Relaxed structures from a DFT study of an adatom of F on the Se face on free-standing monolayer WSSe (Janus 2H)

They can include metastable forms and reference structures, such as a clean host or a free molecule. Learned potentials proposed many of the starting structures, and made any amorphous part.

A slab (FS36Se36W36, charge +2, net moment 1 μB), relaxed in r2SCAN+rVV10:
109
Lattice="19.4011 0 0 -9.7005 16.8018 0 0 0 19" pbc="T T F"
F 8.084 15.877 7.138
Se 0.009 1.895 8.6
Se 3.242 1.874 8.611
Se 6.473 1.867 8.608
Se 9.697 1.867 8.608
Se 12.927 1.873 8.613
Se 16.16 1.895 8.601
Se -1.616 4.675 8.616
Se 1.625 4.677 8.607
Se 4.852 4.668 8.606
Se 8.085 4.67 8.607
Se 11.318 4.668 8.607
Se 14.544 4.677 8.607
Se -3.23 7.469 8.609
Se -0.002 7.469 8.609
Se 3.234 7.471 8.608
Se 6.47 7.464 8.608
Se 9.699 7.463 8.607
Se 12.936 7.471 8.608
Se -4.85 10.266 8.609
Se -1.616 10.271 8.611
Se 1.618 10.266 8.61
Se 4.843 10.257 8.609
Se 8.085 10.261 8.61
Se 11.326 10.257 8.608
Se 6.449 13.044 8.602
Se 9.72 13.043 8.601
Se -6.461 13.068 8.613
Se -3.229 13.065 8.611
Se -0.002 13.066 8.611
Se 3.23 13.068 8.615
Se -8.052 15.861 8.603
Se -4.839 15.866 8.606
Se -1.616 15.871 8.608
Se 1.608 15.866 8.607
Se 4.82 15.861 8.604
Se 8.085 15.87 8.897
W 3.249 -0.001 10.309
W 6.466 -0.001 10.309
W 9.703 -0.001 10.309
W 12.92 -0.001 10.311
W 0.094 0.053 10.324
W 16.075 0.053 10.325
W -1.616 2.8 10.313
W 1.614 2.812 10.309
W 4.862 2.802 10.308
W 8.085 2.809 10.309
W 11.307 2.802 10.309
W 14.555 2.812 10.31
W 0.012 5.602 10.31
W 3.239 5.609 10.309
W 6.463 5.597 10.308
W 9.706 5.597 10.309
W 12.93 5.609 10.309
W 16.157 5.602 10.31
W -4.844 8.398 10.309
W -1.616 8.408 10.311
W 1.612 8.398 10.31
W 4.856 8.393 10.31
W 8.085 8.401 10.309
W 11.313 8.392 10.309
W -6.464 11.201 10.31
W -3.239 11.197 10.311
W 0.007 11.197 10.312
W 3.233 11.201 10.311
W 6.456 11.19 10.31
W 9.714 11.19 10.309
W 8.085 13.898 10.325
W -4.84 14.002 10.31
W -1.616 14.01 10.31
W 1.608 14.002 10.311
W 4.857 14 10.314
W 11.313 14 10.312
S 3.241 1.874 11.835
S 6.473 1.867 11.84
S 9.696 1.868 11.841
S 12.929 1.874 11.837
S -1.616 4.674 11.836
S 1.627 4.673 11.842
S 4.851 4.667 11.841
S 8.085 4.671 11.84
S 11.318 4.667 11.842
S 14.542 4.674 11.842
S -3.231 7.467 11.842
S -0.001 7.467 11.842
S 3.235 7.47 11.841
S 6.472 7.463 11.841
S 9.698 7.463 11.841
S 12.935 7.471 11.841
S -4.852 10.265 11.842
S -1.616 10.272 11.842
S 1.62 10.264 11.843
S 4.845 10.257 11.842
S 8.085 10.263 11.838
S 11.324 10.257 11.841
S -6.463 13.07 11.838
S -3.229 13.067 11.841
S -0.004 13.067 11.842
S 3.232 13.069 11.839
S -4.842 15.868 11.843
S -1.616 15.873 11.841
S 1.61 15.868 11.844
S 8.085 15.871 11.789
S 0.012 1.893 11.861
S 16.158 1.893 11.862
S 6.454 13.041 11.861
S 9.716 13.041 11.86
S -8.051 15.865 11.858
S 4.82 15.866 11.86

A slab (FS36Se36W36, charge +1), relaxed in r2SCAN+rVV10:
109
Lattice="19.4011 0 0 -9.7005 16.8018 0 0 0 19" pbc="T T F"
F 8.088 15.87 7.134
Se 0.012 1.897 8.612
Se 3.243 1.871 8.621
Se 6.471 1.868 8.616
Se 9.699 1.868 8.616
Se 12.927 1.872 8.62
Se 16.158 1.897 8.611
Se -1.616 4.674 8.624
Se 1.623 4.679 8.616
Se 4.854 4.669 8.616
Se 8.085 4.667 8.617
Se 11.315 4.669 8.616
Se 14.546 4.679 8.616
Se -3.232 7.47 8.618
Se 0 7.47 8.618
Se 3.234 7.467 8.618
Se 6.468 7.464 8.616
Se 9.702 7.464 8.616
Se 12.935 7.467 8.618
Se -4.847 10.266 8.618
Se -1.616 10.267 8.621
Se 1.615 10.266 8.618
Se 4.844 10.257 8.616
Se 8.085 10.258 8.62
Se 11.326 10.257 8.616
Se 6.447 13.044 8.611
Se 9.723 13.044 8.611
Se -6.46 13.064 8.623
Se -3.23 13.066 8.618
Se -0.001 13.066 8.618
Se 3.228 13.064 8.623
Se -8.051 15.862 8.612
Se -4.836 15.867 8.616
Se -1.616 15.868 8.618
Se 1.604 15.867 8.616
Se 4.82 15.862 8.611
Se 8.085 15.869 8.902
W 6.472 0.003 10.317
W 9.697 0.003 10.317
W 0.089 0.05 10.331
W 16.081 0.05 10.331
W -1.616 2.799 10.321
W 1.621 2.815 10.318
W 4.858 2.804 10.317
W 8.085 2.801 10.316
W 11.312 2.804 10.316
W 14.549 2.815 10.318
W -3.238 5.605 10.318
W 0.006 5.605 10.318
W 3.239 5.602 10.317
W 6.469 5.6 10.316
W 9.701 5.6 10.316
W 12.93 5.602 10.317
W -4.849 8.401 10.318
W -1.616 8.4 10.319
W 1.618 8.401 10.318
W 4.852 8.396 10.317
W 8.085 8.393 10.316
W 11.318 8.396 10.317
W -6.465 11.194 10.318
W -3.233 11.201 10.319
W 0.001 11.201 10.319
W 3.233 11.194 10.318
W 6.456 11.191 10.317
W 9.713 11.191 10.317
W 8.085 13.901 10.331
W -8.084 14.002 10.321
W -4.843 14.003 10.318
W -1.616 14.001 10.318
W 1.611 14.003 10.318
W 4.852 14.002 10.321
W -6.451 16.797 10.318
W 3.22 16.796 10.317
S 3.241 1.87 11.844
S 6.471 1.869 11.849
S 9.699 1.869 11.849
S 12.928 1.87 11.844
S -1.616 4.671 11.845
S 1.624 4.676 11.85
S 4.855 4.668 11.849
S 8.085 4.667 11.847
S 11.315 4.668 11.848
S 14.545 4.676 11.849
S -3.233 7.469 11.85
S 0.002 7.469 11.85
S 3.235 7.467 11.848
S 6.469 7.464 11.848
S 9.701 7.464 11.848
S 12.934 7.467 11.848
S -4.848 10.266 11.85
S -1.616 10.268 11.849
S 1.617 10.266 11.85
S 4.847 10.258 11.849
S 8.085 10.26 11.844
S 11.323 10.258 11.849
S -6.463 13.066 11.844
S -3.231 13.068 11.85
S -0.001 13.068 11.85
S 3.231 13.066 11.845
S -4.838 15.869 11.849
S -1.616 15.869 11.848
S 1.607 15.869 11.849
S 8.085 15.868 11.801
S 0.015 1.893 11.866
S 16.155 1.893 11.865
S 6.452 13.043 11.865
S 9.718 13.043 11.865
S -8.053 15.866 11.866
S 4.822 15.866 11.865

A slab (FS36Se36W36, charge +1, net moment 2 μB), relaxed in r2SCAN+rVV10:
109
Lattice="19.4011 0 0 -9.7005 16.8018 0 0 0 19" pbc="T T F"
F 8.975 15.34 7.018
Se -0.01 1.878 8.728
Se 3.23 1.866 8.74
Se 6.458 1.87 8.744
Se 9.692 1.875 8.747
Se 12.925 1.873 8.75
Se 16.15 1.873 8.749
Se -1.626 4.671 8.738
Se 1.607 4.672 8.734
Se 4.844 4.673 8.738
Se 8.079 4.67 8.744
Se 11.306 4.671 8.747
Se 14.539 4.676 8.745
Se -3.244 7.471 8.741
Se -0.009 7.475 8.735
Se 3.228 7.471 8.735
Se 6.46 7.471 8.738
Se 9.694 7.475 8.744
Se 12.928 7.471 8.745
Se -4.857 10.274 8.742
Se -1.622 10.271 8.739
Se 1.606 10.272 8.735
Se 4.842 10.274 8.734
Se 8.083 10.272 8.74
Se 11.31 10.269 8.744
Se -6.468 13.069 8.74
Se -3.242 13.071 8.742
Se -0.008 13.077 8.741
Se 3.226 13.075 8.738
Se 6.453 13.072 8.727
Se 9.706 13.058 8.734
Se -8.073 15.87 8.734
Se -4.855 15.875 8.744
Se -1.622 15.873 8.744
Se 1.604 15.875 8.745
Se 4.836 15.882 8.748
Se 8.104 15.858 8.743
W -0.002 0.003 10.422
W 3.224 -0.001 10.444
W 6.465 0.002 10.444
W 9.691 0.011 10.445
W 12.916 0.003 10.448
W 1.611 2.802 10.432
W 4.841 2.811 10.44
W 8.07 2.803 10.444
W 11.312 2.804 10.448
W 14.54 2.816 10.448
W 17.773 2.8 10.435
W -0.007 5.611 10.434
W 3.221 5.603 10.434
W 6.463 5.604 10.439
W 9.691 5.612 10.444
W 12.92 5.605 10.445
W 16.164 5.603 10.441
W -4.857 8.411 10.442
W -1.628 8.403 10.437
W 1.614 8.403 10.434
W 4.843 8.411 10.434
W 8.071 8.404 10.44
W 11.315 8.403 10.444
W -3.234 11.202 10.44
W -0.007 11.211 10.437
W 3.222 11.203 10.434
W 6.463 11.207 10.432
W 9.697 11.21 10.444
W 12.924 11.202 10.442
W -8.084 14.003 10.436
W -4.856 14.011 10.441
W -1.628 14.003 10.442
W 1.613 14.004 10.44
W 4.846 14.012 10.434
W 8.081 14.002 10.421
W 16.145 0.013 10.462
S -0.007 1.87 11.959
S 3.224 1.872 11.968
S 6.453 1.871 11.973
S 9.689 1.876 11.977
S 12.927 1.872 11.979
S 16.156 1.879 11.982
S -1.618 4.669 11.965
S 1.606 4.67 11.963
S 4.84 4.677 11.968
S 8.075 4.672 11.973
S 11.305 4.673 11.977
S 14.543 4.68 11.975
S -3.241 7.471 11.971
S -0.005 7.474 11.966
S 3.228 7.471 11.964
S 6.454 7.473 11.968
S 9.69 7.478 11.973
S 12.93 7.473 11.975
S -4.855 10.276 11.972
S -1.619 10.269 11.969
S 1.609 10.27 11.966
S 4.843 10.277 11.963
S 8.075 10.275 11.968
S 11.309 10.271 11.974
S -6.471 13.071 11.97
S -3.242 13.069 11.972
S -0.006 13.074 11.971
S 3.232 13.07 11.965
S 6.461 13.073 11.958
S 9.694 13.081 11.968
S -8.098 15.868 11.969
S -4.857 15.874 11.974
S -1.623 15.87 11.975
S 1.602 15.869 11.975
S 4.835 15.873 11.982
S 8.082 15.87 11.964

A slab (FS36Se36W36, net moment 1 μB), relaxed in r2SCAN+rVV10:
109
Lattice="19.4011 0 0 -9.7005 16.8018 0 0 0 19" pbc="T T F"
F 9.033 15.319 7.005
Se -0.003 1.869 8.738
Se 1.617 4.668 8.746
Se -0.001 7.468 8.748
Se 3.235 7.467 8.747
Se 1.616 10.268 8.748
Se 4.85 10.267 8.746
Se 6.463 13.069 8.738
Se 9.713 13.051 8.746
Se -8.063 15.866 8.746
Se 8.108 15.854 8.736
Se 3.236 1.862 8.751
Se 6.468 1.866 8.757
Se 9.701 1.868 8.761
Se 12.931 1.868 8.765
Se 16.16 1.865 8.764
Se -1.62 4.667 8.751
Se 4.852 4.665 8.751
Se 8.086 4.666 8.757
Se 11.317 4.667 8.761
Se 14.548 4.667 8.76
Se -3.234 7.466 8.754
Se 6.47 7.467 8.751
Se 9.702 7.467 8.757
Se 12.934 7.467 8.758
Se -4.848 10.266 8.754
Se -1.616 10.267 8.752
Se 8.09 10.268 8.751
Se 11.321 10.265 8.755
Se -6.462 13.065 8.75
Se -3.231 13.067 8.754
Se 0.001 13.069 8.754
Se 3.232 13.071 8.751
Se -4.846 15.866 8.755
Se -1.616 15.869 8.758
Se 1.616 15.871 8.76
Se 4.849 15.876 8.764
W -1.614 2.796 10.446
W 1.614 2.799 10.442
W 0.001 5.601 10.445
W 3.234 5.6 10.445
W -1.615 8.4 10.449
W 1.618 8.4 10.445
W 4.851 8.401 10.445
W 0.002 11.2 10.449
W 3.234 11.2 10.445
W 6.467 11.205 10.442
W -8.08 14 10.446
W 4.856 14.001 10.446
W 8.094 14.009 10.428
W 9.699 16.789 10.428
W 6.467 -0.001 10.455
W 9.699 0 10.458
W 12.931 0 10.462
W 16.153 0.009 10.48
W 4.849 2.8 10.451
W 8.082 2.801 10.456
W 11.315 2.801 10.461
W 14.549 2.803 10.462
W -3.234 5.6 10.453
W 6.466 5.601 10.451
W 9.7 5.602 10.456
W 12.933 5.602 10.458
W -4.849 8.4 10.454
W 8.083 8.402 10.451
W 11.318 8.401 10.456
W -6.463 11.2 10.452
W -3.231 11.2 10.452
W 9.705 11.199 10.454
W -4.848 13.999 10.452
W -1.616 14 10.454
W 1.617 14.002 10.453
W -6.463 16.799 10.454
S 0.001 1.859 11.966
S 3.228 1.868 11.978
S 6.463 1.867 11.984
S 9.697 1.867 11.989
S 12.931 1.868 11.992
S 16.168 1.874 11.995
S -1.612 4.664 11.976
S 1.617 4.665 11.973
S 4.848 4.668 11.979
S 8.08 4.669 11.984
S 11.315 4.67 11.989
S 14.552 4.672 11.988
S -3.23 7.467 11.982
S 0.003 7.466 11.977
S 3.234 7.467 11.975
S 6.465 7.469 11.979
S 9.698 7.47 11.984
S 12.935 7.47 11.986
S -4.847 10.268 11.983
S -1.613 10.266 11.98
S 1.62 10.266 11.977
S 4.852 10.269 11.973
S 8.08 10.272 11.978
S 11.322 10.269 11.984
S -6.467 13.068 11.98
S -3.232 13.065 11.983
S 0.002 13.065 11.982
S 3.238 13.066 11.976
S 6.474 13.071 11.966
S 9.701 13.075 11.975
S -8.09 15.865 11.975
S -4.849 15.864 11.984
S -1.618 15.866 11.986
S 1.613 15.865 11.987
S 4.844 15.864 11.995
S 8.09 15.865 11.979

A slab (FS36Se36W36, net moment 1 μB), relaxed in r2SCAN+rVV10:
109
Lattice="19.4011 0 0 -9.7005 16.8018 0 0 0 19" pbc="T T F"
F 17.792 0.949 7.03
Se -0.006 1.864 8.715
Se 3.22 1.871 8.741
Se 6.464 1.869 8.732
Se 9.704 1.869 8.732
Se 12.948 1.871 8.74
Se 16.173 1.864 8.716
Se -1.616 4.662 8.722
Se 1.614 4.653 8.741
Se 4.847 4.665 8.739
Se 8.084 4.668 8.734
Se 11.321 4.665 8.738
Se 14.554 4.654 8.74
Se -3.233 7.463 8.729
Se 0.001 7.463 8.729
Se 3.234 7.464 8.732
Se 6.468 7.467 8.735
Se 9.7 7.467 8.735
Se 12.934 7.464 8.732
Se -4.853 10.266 8.727
Se -1.616 10.268 8.723
Se 1.62 10.266 8.727
Se 4.854 10.269 8.733
Se 8.084 10.271 8.739
Se 11.314 10.269 8.732
Se -6.471 13.07 8.729
Se -3.233 13.068 8.723
Se 0 13.068 8.723
Se 3.238 13.07 8.729
Se 6.477 13.077 8.74
Se 9.691 13.077 8.741
Se -8.088 15.871 8.722
Se -4.854 15.871 8.729
Se -1.617 15.871 8.727
Se 1.621 15.871 8.729
Se 4.855 15.871 8.722
Se 8.084 15.873 8.718
W 6.467 0 10.426
W 9.701 0 10.426
W 16.174 0.004 10.418
W 19.395 0.005 10.418
W 4.849 2.797 10.435
W 8.084 2.799 10.43
W 11.319 2.797 10.435
W 17.785 2.792 10.418
W -3.228 5.596 10.429
W -0.005 5.596 10.429
W 3.23 5.601 10.435
W 6.467 5.6 10.434
W 9.701 5.6 10.433
W 12.938 5.601 10.435
W -4.85 8.401 10.427
W -1.616 8.404 10.424
W 1.617 8.4 10.427
W 4.85 8.401 10.431
W 8.084 8.401 10.434
W 11.318 8.401 10.431
W -6.467 11.202 10.427
W -3.233 11.201 10.422
W 0 11.201 10.422
W 3.234 11.202 10.427
W 6.465 11.204 10.435
W 9.703 11.204 10.435
W -8.085 14.008 10.429
W -4.847 14 10.424
W -1.617 14.001 10.422
W 1.614 14 10.423
W 4.852 14.008 10.429
W -6.473 16.8 10.429
W 3.24 16.799 10.428
W 1.616 2.799 10.455
W 14.553 2.8 10.453
W 8.084 14.003 10.453
S -0.012 1.86 11.964
S 3.238 1.861 11.97
S 6.47 1.862 11.961
S 9.698 1.862 11.961
S 12.931 1.861 11.969
S 16.179 1.86 11.963
S -1.616 4.665 11.957
S 1.614 4.673 11.97
S 4.849 4.666 11.963
S 8.084 4.667 11.962
S 11.319 4.666 11.963
S 14.554 4.673 11.97
S -3.229 7.468 11.955
S -0.003 7.468 11.955
S 3.232 7.472 11.962
S 6.467 7.468 11.963
S 9.701 7.468 11.963
S 12.937 7.472 11.961
S -4.849 10.269 11.955
S -1.616 10.271 11.954
S 1.616 10.269 11.955
S 4.846 10.268 11.962
S 8.084 10.269 11.963
S 11.323 10.268 11.962
S -6.464 13.071 11.955
S -3.23 13.066 11.954
S -0.003 13.067 11.953
S 3.232 13.071 11.955
S 6.461 13.068 11.97
S 9.707 13.068 11.969
S -8.085 15.869 11.957
S -4.851 15.865 11.955
S -1.616 15.867 11.955
S 1.618 15.865 11.955
S 4.852 15.869 11.957
S 8.084 15.882 11.963

A slab (FS36Se36W36, net moment 1 μB), relaxed in HSE06:
109
Lattice="19.3317 0 0 -9.6658 16.7417 0 0 0 19" pbc="T T F"
F 17.725 0.939 7.04
Se -0.006 1.857 8.71
Se 3.209 1.865 8.738
Se 6.442 1.862 8.73
Se 9.669 1.862 8.73
Se 12.902 1.865 8.738
Se 16.115 1.857 8.711
Se -1.611 4.648 8.718
Se 1.609 4.636 8.738
Se 4.83 4.648 8.736
Se 11.28 4.649 8.736
Se 14.501 4.636 8.738
Se 8.055 4.652 8.732
Se -3.222 7.436 8.728
Se 0 7.436 8.727
Se 3.223 7.437 8.73
Se 6.445 7.44 8.732
Se 9.665 7.44 8.732
Se 12.888 7.437 8.73
Se -4.835 10.23 8.726
Se -1.611 10.232 8.722
Se 1.614 10.23 8.725
Se 4.836 10.232 8.73
Se 8.055 10.235 8.736
Se 11.274 10.232 8.73
Se -6.447 13.023 8.727
Se -3.221 13.021 8.722
Se 0 13.021 8.722
Se 3.226 13.023 8.728
Se 6.455 13.03 8.737
Se 9.655 13.03 8.737
Se -8.057 15.813 8.719
Se -4.836 15.814 8.728
Se -1.611 15.815 8.726
Se 1.615 15.814 8.728
Se 4.835 15.813 8.719
Se 8.055 15.817 8.711
W 3.215 -0.001 10.422
W 6.443 0 10.421
W 9.667 0 10.421
W 12.895 -0.001 10.422
W 16.114 0.003 10.409
W 19.328 0.003 10.408
W 1.61 2.789 10.446
W 4.833 2.786 10.428
W 8.055 2.79 10.424
W 11.278 2.786 10.428
W 14.501 2.789 10.446
W 17.721 2.785 10.408
W -3.217 5.575 10.422
W -0.004 5.576 10.422
W 3.218 5.582 10.428
W 6.444 5.58 10.427
W 9.667 5.58 10.427
W 12.892 5.582 10.428
W -4.832 8.37 10.42
W -1.611 8.375 10.418
W 1.611 8.37 10.42
W 4.833 8.371 10.424
W 8.055 8.371 10.426
W 11.277 8.371 10.424
W -6.444 11.162 10.42
W -3.222 11.161 10.416
W 0.001 11.161 10.416
W 3.222 11.162 10.42
W 6.441 11.164 10.428
W 9.669 11.164 10.428
W -4.829 13.949 10.418
W 1.608 13.949 10.418
W -8.057 13.957 10.422
W -1.611 13.952 10.417
W 4.836 13.958 10.422
W 8.055 13.953 10.445
S -1.61 4.649 11.947
S -3.218 7.44 11.945
S -0.003 7.441 11.945
S -4.832 10.232 11.945
S -1.611 10.234 11.944
S 1.61 10.231 11.945
S -6.442 13.025 11.945
S -3.219 13.019 11.945
S -0.003 13.02 11.945
S 3.221 13.025 11.945
S -8.056 15.812 11.947
S -4.835 15.808 11.945
S -1.611 15.811 11.946
S 1.613 15.808 11.945
S 4.835 15.812 11.947
S 8.055 15.827 11.95
S -0.013 1.853 11.95
S 3.225 1.855 11.96
S 6.447 1.856 11.952
S 9.663 1.856 11.952
S 12.885 1.855 11.959
S 16.123 1.852 11.95
S 4.832 4.65 11.952
S 11.279 4.65 11.952
S 1.608 4.656 11.959
S 8.055 4.65 11.953
S 14.502 4.656 11.96
S 3.22 7.445 11.951
S 6.444 7.441 11.952
S 9.666 7.441 11.952
S 12.89 7.445 11.951
S 4.828 10.231 11.951
S 8.055 10.233 11.952
S 11.282 10.231 11.951
S 6.438 13.021 11.959
S 9.672 13.021 11.959

A slab (FS36Se36W36, charge -1), relaxed in r2SCAN+rVV10:
109
Lattice="19.4011 0 0 -9.7005 16.8018 0 0 0 19" pbc="T T F"
F 9.684 14.936 7.014
Se 0.001 1.858 8.744
Se -1.617 4.662 8.746
Se 1.618 4.662 8.747
Se -3.236 7.466 8.746
Se 0 7.466 8.742
Se 3.236 7.466 8.746
Se -4.855 10.27 8.746
Se -1.617 10.269 8.742
Se 1.618 10.269 8.743
Se 4.854 10.27 8.748
Se -6.474 13.073 8.743
Se -3.236 13.071 8.746
Se 0.001 13.071 8.746
Se 3.238 13.071 8.747
Se 6.474 13.072 8.745
Se 9.699 13.074 8.728
Se -8.087 15.866 8.732
Se 8.088 15.864 8.729
Se 3.231 1.855 8.758
Se 6.466 1.865 8.758
Se 9.702 1.868 8.756
Se 12.938 1.865 8.758
Se 16.173 1.853 8.759
Se 4.852 4.663 8.753
Se 8.085 4.667 8.756
Se 11.318 4.667 8.756
Se 14.551 4.663 8.752
Se 6.471 7.47 8.753
Se 9.7 7.471 8.758
Se 12.93 7.47 8.752
Se 8.092 10.279 8.759
Se 11.307 10.279 8.758
Se -4.862 15.872 8.758
Se -1.619 15.871 8.752
Se 1.621 15.871 8.753
Se 4.864 15.87 8.759
W -1.613 2.799 10.447
W 1.615 2.799 10.447
W -3.231 5.601 10.445
W 0 5.601 10.441
W 3.233 5.601 10.445
W 12.937 5.602 10.45
W -4.849 8.403 10.445
W -1.616 8.401 10.439
W 1.617 8.401 10.44
W 4.849 8.402 10.446
W -6.467 11.205 10.446
W -3.232 11.201 10.441
W 0 11.201 10.44
W 3.233 11.201 10.442
W 6.467 11.204 10.448
W -4.852 13.999 10.446
W -1.617 14.001 10.445
W 1.618 14 10.446
W 4.852 13.999 10.448
W 8.094 14.007 10.436
W 11.308 14.006 10.436
W 9.699 16.79 10.436
W 9.701 -0.002 10.451
W 4.848 2.8 10.454
W 8.084 2.8 10.454
W 11.32 2.8 10.453
W 14.555 2.799 10.454
W 6.466 5.602 10.451
W 9.701 5.602 10.453
W 8.083 8.405 10.454
W 11.319 8.405 10.453
W 9.699 11.21 10.467
W -6.473 16.799 10.465
W -3.235 16.8 10.454
W 3.237 16.799 10.454
W 6.475 16.797 10.467
S 0.001 1.861 11.972
S 3.228 1.873 11.984
S 6.466 1.866 11.982
S 9.702 1.865 11.981
S 12.937 1.866 11.982
S 16.176 1.873 11.984
S -1.613 4.669 11.973
S 1.614 4.668 11.973
S 4.848 4.67 11.979
S 8.083 4.669 11.982
S 11.32 4.669 11.981
S 14.555 4.67 11.978
S -3.23 7.469 11.972
S 0 7.469 11.969
S 3.231 7.469 11.973
S 6.463 7.469 11.979
S 9.701 7.47 11.982
S 12.939 7.47 11.978
S -4.847 10.27 11.972
S -1.616 10.267 11.969
S 1.615 10.267 11.97
S 4.847 10.27 11.974
S 8.075 10.271 11.986
S 11.326 10.272 11.984
S -6.471 13.071 11.972
S -3.234 13.065 11.973
S 0 13.065 11.973
S 3.234 13.065 11.975
S 6.472 13.071 11.973
S 9.701 13.08 11.982
S -8.092 15.863 11.98
S -4.848 15.86 11.984
S -1.615 15.864 11.979
S 1.617 15.864 11.979
S 4.849 15.859 11.985
S 8.093 15.862 11.983

A slab (FS36Se36W36, charge -1), relaxed in r2SCAN+rVV10:
109
Lattice="19.4011 0 0 -9.7005 16.8018 0 0 0 19" pbc="T T F"
F 9.7 16.799 6.919
Se 0 1.837 8.821
Se 3.221 1.859 8.844
Se 6.461 1.865 8.836
Se 9.702 1.866 8.833
Se 12.943 1.865 8.836
Se 16.182 1.859 8.845
Se -1.61 4.655 8.837
Se 1.611 4.655 8.837
Se 4.846 4.661 8.836
Se 8.083 4.666 8.834
Se 11.32 4.666 8.834
Se 14.557 4.661 8.836
Se -3.232 7.464 8.833
Se 0 7.463 8.833
Se 3.233 7.463 8.833
Se 6.467 7.468 8.833
Se 9.701 7.47 8.834
Se 12.935 7.468 8.833
Se -4.852 10.271 8.832
Se -1.617 10.267 8.83
Se 1.618 10.267 8.831
Se 4.853 10.271 8.833
Se 8.086 10.276 8.836
Se 11.315 10.276 8.836
Se -6.473 13.08 8.837
Se -3.236 13.07 8.832
Se 0.001 13.069 8.83
Se 3.237 13.07 8.833
Se 6.474 13.08 8.838
Se 9.701 13.084 8.845
Se -8.108 15.883 8.821
Se -4.863 15.869 8.837
Se -1.619 15.869 8.833
Se 1.622 15.869 8.833
Se 4.864 15.868 8.838
Se 8.11 15.884 8.821
W 0 0 10.542
W 9.702 -0.002 10.53
W -1.6 2.797 10.542
W 1.603 2.796 10.541
W 4.848 2.798 10.537
W 8.083 2.798 10.531
W 11.32 2.798 10.531
W 14.556 2.798 10.538
W -3.229 5.599 10.532
W 0.001 5.601 10.534
W 3.231 5.598 10.532
W 6.465 5.6 10.53
W 9.702 5.601 10.53
W 12.938 5.601 10.531
W -4.848 8.402 10.529
W -1.615 8.401 10.529
W 1.616 8.401 10.529
W 4.849 8.402 10.529
W 8.083 8.403 10.531
W 11.318 8.404 10.53
W -6.467 11.206 10.532
W -3.232 11.202 10.528
W 0 11.201 10.527
W 3.233 11.202 10.529
W 6.467 11.205 10.533
W 9.7 11.206 10.537
W -8.078 14.016 10.542
W -4.849 14.001 10.534
W -1.616 14 10.529
W 1.617 14 10.529
W 4.85 14.001 10.535
W 8.079 14.017 10.541
W -6.477 16.79 10.541
W -3.236 16.8 10.532
W 3.238 16.8 10.533
W 6.478 16.79 10.542
S 0.001 1.866 12.081
S 3.23 1.864 12.065
S 6.468 1.864 12.062
S 9.702 1.865 12.059
S 12.936 1.864 12.063
S 16.174 1.864 12.066
S -1.614 4.669 12.065
S 1.615 4.668 12.065
S 4.849 4.668 12.062
S 8.084 4.667 12.059
S 11.319 4.667 12.059
S 14.554 4.668 12.063
S -3.231 7.469 12.059
S 0 7.47 12.06
S 3.232 7.468 12.059
S 6.466 7.468 12.059
S 9.701 7.469 12.059
S 12.936 7.469 12.059
S -4.848 10.269 12.058
S -1.616 10.268 12.057
S 1.616 10.268 12.058
S 4.849 10.268 12.059
S 8.082 10.269 12.063
S 11.319 10.27 12.062
S -6.464 13.069 12.065
S -3.23 13.067 12.06
S 0 13.067 12.058
S 3.231 13.066 12.061
S 6.465 13.069 12.065
S 9.701 13.074 12.066
S -8.083 15.869 12.08
S -4.849 15.866 12.065
S -1.616 15.866 12.059
S 1.618 15.866 12.059
S 4.851 15.866 12.066
S 8.085 15.869 12.081

A slab (FS36Se36W36, charge -2, net moment 1 μB), relaxed in r2SCAN+rVV10:
109
Lattice="19.4011 0 0 -9.7005 16.8018 0 0 0 19" pbc="T T F"
F 9.705 14.94 6.974
Se 0 1.86 8.788
Se 3.229 1.854 8.804
Se 6.464 1.865 8.805
Se 9.701 1.867 8.805
Se 12.938 1.865 8.806
Se 16.173 1.854 8.803
Se -1.616 4.663 8.797
Se 1.618 4.663 8.796
Se 4.851 4.663 8.802
Se 8.084 4.667 8.805
Se 11.318 4.667 8.805
Se 14.551 4.663 8.801
Se -3.235 7.466 8.798
Se 0.001 7.466 8.795
Se 3.236 7.466 8.798
Se 6.471 7.47 8.802
Se 9.701 7.472 8.806
Se 12.932 7.469 8.801
Se -4.853 10.27 8.797
Se -1.617 10.268 8.796
Se 1.618 10.268 8.796
Se 4.854 10.27 8.797
Se 8.093 10.277 8.802
Se 11.309 10.278 8.802
Se -6.473 13.071 8.789
Se -3.236 13.07 8.796
Se 0 13.07 8.799
Se 3.238 13.07 8.796
Se 6.474 13.071 8.79
Se 9.701 13.076 8.768
Se -8.09 15.864 8.768
Se -4.863 15.87 8.803
Se -1.62 15.869 8.802
Se 1.621 15.869 8.802
Se 4.863 15.87 8.802
Se 8.091 15.864 8.768
W -1.613 2.797 10.49
W 1.613 2.798 10.491
W 4.846 2.798 10.5
W 8.083 2.799 10.498
W 11.319 2.799 10.499
W 14.557 2.799 10.499
W -3.232 5.599 10.493
W 0.001 5.6 10.491
W 3.233 5.599 10.493
W 6.466 5.601 10.497
W 9.701 5.601 10.5
W 12.937 5.601 10.496
W -4.851 8.402 10.495
W -1.615 8.401 10.49
W 1.616 8.401 10.491
W 4.851 8.403 10.495
W 8.083 8.407 10.498
W 11.32 8.407 10.498
W -6.469 11.204 10.491
W -3.233 11.202 10.49
W 0 11.2 10.492
W 3.234 11.202 10.49
W 6.47 11.203 10.491
W 9.701 11.212 10.506
W -4.853 14 10.492
W -1.619 14 10.493
W 1.62 14 10.493
W 4.854 14.001 10.492
W 8.097 14.009 10.475
W 11.306 14.009 10.475
W -6.477 16.795 10.505
W -3.237 16.799 10.499
W 0 16.8 10.498
W 3.239 16.798 10.498
W 6.477 16.794 10.505
W 9.701 16.788 10.476
S 0 1.858 12.012
S 3.225 1.867 12.024
S 6.465 1.865 12.024
S 9.701 1.865 12.024
S 12.938 1.864 12.024
S 16.177 1.867 12.024
S -1.614 4.664 12.018
S 1.615 4.665 12.018
S 4.847 4.668 12.023
S 8.082 4.667 12.024
S 11.321 4.668 12.024
S 14.554 4.668 12.023
S -3.231 7.468 12.018
S 0 7.468 12.017
S 3.232 7.467 12.018
S 6.466 7.47 12.023
S 9.701 7.473 12.023
S 12.936 7.469 12.023
S -4.85 10.272 12.018
S -1.617 10.267 12.017
S 1.619 10.267 12.017
S 4.85 10.272 12.018
S 8.079 10.273 12.026
S 11.323 10.274 12.025
S -6.475 13.072 12.012
S -3.235 13.066 12.019
S 0 13.067 12.018
S 3.237 13.065 12.019
S 6.477 13.072 12.011
S 9.701 13.081 12.019
S -8.094 15.862 12.019
S -4.853 15.861 12.025
S -1.618 15.864 12.022
S 1.62 15.865 12.022
S 4.853 15.861 12.025
S 8.095 15.861 12.019
